RPBE predicts that germanium (Ge) (#12) (remark: doubtful: it includes the strain energy of another functional's geometry) has a total energy with respect to the diamond structure of 355.4 meV atom⁻¹.